Calculations on Si<sub>2</sub>Cl<sub>6</sub> on O-terminated TiN(111), with a full O layer occupying the next N layer's sites (not dissociated, surface concentration 1.08E14 cm-2) with r²SCAN+rVV10 (remark: an idealized termination) yield a shortest adsorbate-surface Cl(ads)···Ti(surf) contact (non-bonded) of 3.84 Å, a largest change in Si–Si bond distance upon adsorption of 0.031 Å and a maximum change in Si–Cl bond length upon adsorption of 0.002 Å.

With DFT-r2SCAN, we obtain for an O atom (bonded to 3 In and 1 Zn; 3.65 Å from the defect) at an O vacancy (charge +2; the missing O was bonded to 3 In and 1 Zn; nearest metals In at 2.4 Å, In at 2.4 Å, In at 2.4 Å, Zn at 2.9 Å and In at 3.2 Å) in amorphous In-Ga-Zn oxide (In:Ga:Zn = 3:1:2) (remark: such values missed their lab check; a learned potential made the glass) an oxygen-17 quadrupolar coupling C_Q of 2.85 MHz and a η (EFG) of 0.88.

Calculations on the reaction Co(CH3NC(CH2)NCH3)(Me-amd)* → Co(Me-amd)* + CH3NC(CH2)NCH3* on Si-terminated CoSi2(111) (Me-amd: N,N'-dimethylacetamidinate) with harmonic transition-state theory on r²SCAN+rVV10//rev-vdW-DF2 (remark: the same calculation in rev-vdW-DF2 missed its lab check on barriers; the barrier may be too low, as DFT didn't follow the whole path) yield a decadic logarithm of the forward rate coefficient in s⁻¹ at 200 °C of 4.3, a decadic logarithm of the forward rate coefficient in s⁻¹ at 300 °C of 6.1, a decadic logarithm of the forward rate coefficient in s⁻¹ at 400 °C of 7.4 and a log10 k<sub>b</sub> (s⁻¹ per site, unit coverages) at 300 °C of 0.3.

Calculations on a C atom (bonded to 2 C and S, and to Mo of the surface) of intact adsorbed PhSH on adsorbate-free Mo(110) (adsorbed at an areal density of 0.89/nm²) with PBEsol ΔSCF on r²SCAN+rVV10 geometries (remark: not checked against measurements; at best metastable, as a reacted form is lower) yield a core-level C 1s binding-energy shift (relative to C bonded to 2 C and S in gaseous PhSH, after adding the adsorbate-free surface's work function) of -1.63 eV.

With harmonic transition-state theory on rev-vdW-DF2, we obtain for the reaction CH2C(O)CHCCH* → CH2CCHCCH* + O* on Al/Ir-terminated IrAl(110) (remark: this method missed its lab check on barriers) a decadic logarithm of the forward rate coefficient in s⁻¹ at 200 °C of -0.9, a decadic logarithm of the forward rate coefficient in s⁻¹ at 300 °C of 1.6, a decadic logarithm of the forward rate coefficient in s⁻¹ at 400 °C of 3.3 and a log10 k<sub>b</sub> (s⁻¹ per site, unit coverages) at 300 °C of 3.6.

Calculations on Pt<sub>2</sub>CaGe<sub>2</sub> (P4/nmm, no. 129) (after r2SCAN structural relaxation) with r²SCAN + SOC + Boltzmann transport with a constant relaxation time (remark: the same calculation in r2SCAN missed its lab check on Hall coefficients for a constant mean free path; the mean Hall coefficient's sign depends on the scattering that is assumed; so anisotropic that a polycrystal's value can lie far from the mean) yield an ordinary R<sub>H</sub> at 295 K (H ∥ a, low-field limit, negative if electron-like) of -0.201 ×10⁻¹⁰ m³/C, a low-field ordinary R<sub>H</sub> (295 K, H ∥ c) of -0.351 ×10⁻¹⁰ m³/C and a directionally averaged low-field Hall coefficient R<sub>0</sub> at T = 295 K of -0.251 ×10⁻¹⁰ m³/C.

With DFT-PBEsol, we obtain for wurtzite GaN with 33.3% Y on the cation sublattice ((0001) film, 0% biaxial strain, one Ga<sub>32</sub>Y<sub>16</sub>N<sub>48</sub> SQS) (remark: not checked against measurements) an a lattice parameter of 3.397 Å and a cell parameter c of 5.293 Å.

Calculations on tetrakis(ethylmethylamido)hafnium adsorbed on a full inhibitor layer of acetic acid (bound by AcOH + NH2* → C2H3O2* + NH3; 4.3 per nm²) on a-Si<sub>3</sub>N<sub>4</sub> surface bearing 4.3 NH<sub>2</sub> groups and 4.3 NH groups per nm² (slab cell with a surface area of 1.16 nm²) with optB88-vdW//r²SCAN+rVV10 (remark: not checked against measurements; crowded by its periodic images; one patch of a glass that a learned potential made; the slab has a lower form) yield a molecular adsorption energy (negative if bound) of -1.29 eV.